PtThBr in No. 129 by r2SCAN+rVV10 -> E_f -1.38 eV per atom
Li4EuYbO4 in No. 164 by r2SCAN -> E_f -2.36 eV per atom
K2NaAs in P63/mmc by r2SCAN+rVV10 -> E_f -0.52 eV per atom
K3NaSn2O6 in No. 12 by r2SCANh -> E_f -1.83 eV per atom
Y5Co3C8Cl2 in No. 1 by PBE -> E_f -0.63 eV per atom
SrPd2AuSb in P4/nmm by r2SCAN -> E_f -0.68 eV per atom
half-Heusler ZrPtSn by r2SCAN+rVV10 -> E_f -1.15 eV per atom
CoOs in No. 123 by r2SCAN -> E_f 0.30 eV per atom
Fe2AsSe3 in C2/m, no spin by r2SCAN+rVV10 -> E_f -0.28 eV per atom
Na2Al3F11 in No. 63 by r2SCAN+rVV10 -> E_f -3.65 eV per atom
WOs in No. 51, treated as non-magnetic by PBE -> E_f 0.09 eV per atom
LuFe2Ge2 in No. 139 by r2SCAN -> E_f -0.42 eV per atom
CoF3 in C2/c by PBE+U -> E_f -2.15 eV per atom; vs measured: CoF3 (trigonal, R-3c): formation enthalpy = -779 kJ/mol
Ba2LaInSe5 in No. 36 by r2SCAN+rVV10 -> E_f -1.95 eV per atom
Ti4H5 in R-3m by r2SCAN -> E_f -0.40 eV per atom
Li2ZnHfO4 in No. 82 by HSE06 -> E_f -2.42 eV per atom
Zr5TiO2 in No. 25 by r2SCAN -> E_f -1.51 eV per atom
pyrargyrite Ag3SbS3 in R3c by r2SCAN+rVV10 -> E_f -0.20 eV per atom; vs measured: formation enthalpy = -141 kJ/mol, or -0.209 eV/atom (298 K, EMF)
Ca3Rh2Be2Si4 in No. 71 by r2SCAN -> E_f -0.54 eV per atom
KPt4P in No. 12 by r2SCAN -> E_f -0.35 eV per atom
(C2H4O2)2(Cl2) in No. 2 by r2SCAN+D4 -> E_f -0.51 eV per atom
PbPdF6 in No. 148 by r2SCAN -> E_f -1.84 eV per atom
KSrSb in No. 194 by optB86b-vdW -> E_f -0.86 eV per atom
SmPd3Tl5 in No. 38 by r2SCAN -> E_f -0.29 eV per atom